Computed values

1. B20 RuGe, Al substitutional on Ge (Al_Ge): DD-RSH-CAM acceptor level (0/-1) above Ev 0.00 eV, acceptor level (0/-1) below Ec 0.35 eV